Computed values

When Cd₅SeTe₄ in #119 is calculated with PBEsol, the Debye characteristic temperature from elastic data is 163.8 K.